{"formula": "trigonal PdPt4Ag5F2 (0001) surface", "sg": "P-3m1, No. 164", "xc": "RPBE", "RPBE Ead(OH) [eV]": 1.49}